Simulation summary

Formula; Symmetry; Case; Functional; Result
monoclinic Ir2 N1 P3; P2_1; -; TPSS; hole effective mass (harmonic mean over directions) 0.305 mₑ
tetragonal Ca1 Cu6 Si2; P4/mmm; antimony substituting for silicon (Sb_Si), substituted fraction x = 1/8; r2SCAN+SOC; average DOS within approximately ±0.4 eV of the Fermi level 0.275 states/eV per atom